BaWO<sub>4</sub> (001) with a Cu (100) overlayer by r2SCAN+rVV10 with HSE06 band edges (remark: this method failed a lab check: a barrier's change between two metals on one substrate) -> electron barrier 1.55 eV, hole barrier 4.66 eV